crystal & space group & system & method & remark & result \\
\hline
alpha-PdCl2 & Pnnm & on the lattice of CrCl2 & PBEsol & - & average nearest-neighbor distance 2.334 angstrom; mean distance between the palladium site and the 4 closest atoms 2.334 angstrom \\
Sr2TiSnO6 & P4mm, no. 99 & biaxially strained by +2.25% in the (001) plane, cell otherwise fixed & LDA & - & average nearest-neighbor distance 2.097 angstrom; shortest bond length from Sn to its first coordination sphere 1.978 angstrom; maximum first-shell bond length around tin 2.056 angstrom \\
Ga4TeSe2S & P3m1, no. 156 & lattice fixed to that of Al4TeSe2S & PBE+D3(BJ) & - & average nearest-neighbor distance 2.467 angstrom; mean distance between the gallium site and the 4 closest atoms 2.484 angstrom \\
rock-salt SnTe & Fm-3m, no. 225 & lattice fixed to that of BiTe & PBEsol & - & average nearest-neighbor distance 3.195 angstrom; mean distance between the tin site and the 6 closest atoms 3.195 angstrom \\
WHfTe4 & - & two-dimensional structure, +0.5% in-plane biaxial strain & PBE & - & average nearest-neighbor distance 2.794 angstrom; thickness between the outermost atoms 3.857 angstrom; shortest bond length from W to its first coordination sphere 2.775 angstrom; maximum first-shell bond length around tungsten 2.794 angstrom \\
KTiSe2 & R3m & -4.5% biaxial strain in the (0001) plane, other dimensions held & PBEsol & - & average nearest-neighbor distance 2.680 angstrom; shortest bond length from Se to its first coordination sphere 2.551 angstrom; maximum first-shell bond length around selenium 2.558 angstrom \\
WMn2Sn & Fm-3m, no. 225 & biaxially strained by +3.6% in the (001) plane, cell otherwise fixed & PBE & - & average nearest-neighbor distance 2.702 angstrom; shortest bond length from Mn to its first coordination sphere 2.702 angstrom; maximum first-shell bond length around manganese 2.702 angstrom \\
Ga4PAs3 & Amm2 & +3.6% uniaxial strain along [100], other dimensions held & PBE & - & average nearest-neighbor distance 2.459 angstrom; shortest bond length from P to its first coordination sphere 2.423 angstrom; maximum first-shell bond length around phosphorus 2.482 angstrom \\
ordered MoSe1.5Te0.5 & P3m1, no. 156 & biaxially strained by +2.4% in the (0001) plane, cell otherwise fixed & PBE+D3(BJ) & - & average nearest-neighbor distance 2.580 angstrom; shortest bond length from Te to its first coordination sphere 2.714 angstrom; maximum first-shell bond length around tellurium 2.715 angstrom \\
Sc2ZrHfO7 & Cmc2_1, no. 36 & lattice fixed to that of Sc2ZrGeO7 & PBE & - & average nearest-neighbor distance 2.006 angstrom; mean distance between the hafnium site and the 5 closest atoms 2.013 angstrom \\
GeGa2Te4 & - & two-dimensional structure & PBE & - & average nearest-neighbor distance 2.796 angstrom; thickness between the outermost atoms 10.25 angstrom; a-axis lattice constant 4.070 angstrom; mean distance between the gallium site and the 6 closest atoms 2.881 angstrom \\
ordered NbAs0.5P0.5 & Imm2, no. 44 & biaxially strained by +1% in the (001) plane, cell otherwise fixed & PBE & - & average nearest-neighbor distance 2.582 angstrom; shortest bond length from As to its first coordination sphere 2.632 angstrom; maximum first-shell bond length around arsenic 2.645 angstrom \\
NiFe & P2/m & +0.75% shear strain between [100] and [010] & PBE & - & average nearest-neighbor distance 2.492 angstrom; shortest bond length from Ni to its first coordination sphere 2.487 angstrom; maximum first-shell bond length around nickel 2.561 angstrom \\
BiCuCoSn & P3m1 & - & PBEsol & doubtful & average nearest-neighbor distance 2.554 angstrom \\
Si2CGe & P3m1, no. 156 & biaxially strained by +1% in the (0001) plane, cell otherwise fixed & PBEsol & - & average nearest-neighbor distance 2.060 angstrom; shortest bond length from C to its first coordination sphere 1.898 angstrom; maximum first-shell bond length around carbon 2.045 angstrom \\
ZrNBr & - & two-dimensional structure, +1% in-plane biaxial strain & PBEsol & - & average nearest-neighbor distance 2.379 angstrom; thickness between the outermost atoms 6.452 angstrom; shortest bond length from Zr to its first coordination sphere 2.132 angstrom; maximum first-shell bond length around zirconium 2.150 angstrom \\
In3GaAs4 & R3m & on the lattice of In3GaSb4 & r2SCAN & - & average nearest-neighbor distance 2.757 angstrom; mean distance between the arsenic site and the 4 closest atoms 2.797 angstrom \\
WGeSi & Cmcm & +1.6% uniaxial strain along [100], other dimensions held & LDA & - & average nearest-neighbor distance 2.615 angstrom; shortest bond length from W to its first coordination sphere 2.619 angstrom; maximum first-shell bond length around tungsten 2.713 angstrom \\
rhombohedral KIO3 & - & relaxed from R3 & r2SCAN & doubtful & average nearest-neighbor distance 2.044 angstrom; lattice constant c 7.865 angstrom; closest interatomic contact involving potassium 2.947 angstrom \\
Sc6InN7 & Immm, no. 71 & applied [100]–[001] shear of +6.75% & LDA & - & average nearest-neighbor distance 2.148 angstrom; shortest bond length from Sc to its first coordination sphere 2.122 angstrom; maximum first-shell bond length around scandium 2.348 angstrom \\
RbAu4In2 & I4/mcm, no. 140 & +1.6% strain along [001], no Poisson relaxation & r2SCAN & - & average nearest-neighbor distance 2.885 angstrom; shortest bond length from In to its first coordination sphere 2.821 angstrom; maximum first-shell bond length around indium 2.980 angstrom \\
ordered Hf1.5Zr1.5C2 & P3m1, no. 156 & lattice fixed to that of Hf3Ti3C4 & r2SCAN & - & average nearest-neighbor distance 2.198 angstrom; d_avg (Zr site to first-shell neighbours) 2.248 angstrom \\
ordered WS1.5Se0.5 & Cm, no. 8 & -1.5% strain along [010], no Poisson relaxation & PBE+D3(BJ) & - & average nearest-neighbor distance 2.421 angstrom; shortest bond length from Se to its first coordination sphere 2.523 angstrom; maximum first-shell bond length around selenium 2.539 angstrom \\
Ta2NbBiO10 & Pm, no. 6 & lattice fixed to that of Ta2NbVO10 & PBE & - & average nearest-neighbor distance 1.889 angstrom; mean distance between the bismuth site and the 5 closest atoms 2.018 angstrom \\
BaTi2SnS6 & P4/mmm, no. 123 & lattice fixed to that of PbTi2SnS6 & PBEsol & - & average nearest-neighbor distance 2.532 angstrom; mean distance between the barium site and the 12 closest atoms 3.357 angstrom \\
zinc-blende BeSe & F-43m, no. 216 & applied [110]–[001] shear of +4.5% & PBEsol & - & average nearest-neighbor distance 2.200 angstrom; shortest bond length from Be to its first coordination sphere 2.200 angstrom; maximum first-shell bond length around beryllium 2.249 angstrom \\
In2Sb4Te9 & - & sheet & PBEsol & - & average nearest-neighbor distance 2.961 angstrom; thickness between the outermost atoms 7.296 angstrom; a-axis lattice constant 4.245 angstrom; lattice parameter b 21.74 angstrom; mean distance between the indium site and the 6 closest atoms 2.995 angstrom \\
Y3TlZnP4 & P-43m, no. 215 & +1.6% strain along [111], no Poisson relaxation & PBE & - & average nearest-neighbor distance 2.644 angstrom; shortest bond length from Zn to its first coordination sphere 2.495 angstrom; maximum first-shell bond length around zinc 2.497 angstrom \\
TiO2 & Fd-3m, no. 227 & lattice fixed to that of GeO2 & PBE & - & average nearest-neighbor distance 1.725 angstrom; mean distance between the titanium site and the 4 closest atoms 1.725 angstrom \\
HfFe2AlSb & P4mm, no. 99 & lattice fixed to that of HfFe2InSb & PBE & - & average nearest-neighbor distance 2.686 angstrom; mean distance between the aluminum site and the 9 closest atoms 2.778 angstrom \\
In2PbP2 & Cmcm & on the lattice of Au2PbP2 & PBEsol & - & average nearest-neighbor distance 2.510 angstrom; mean distance between the indium site and the 2 closest atoms 2.651 angstrom \\
NbMoSn2S8 & Pmm2, no. 25 & biaxially strained by +2.25% in the (010) plane, cell otherwise fixed & PBE+D3(BJ) & - & average nearest-neighbor distance 2.482 angstrom; shortest bond length from Nb to its first coordination sphere 2.474 angstrom; maximum first-shell bond length around niobium 2.490 angstrom \\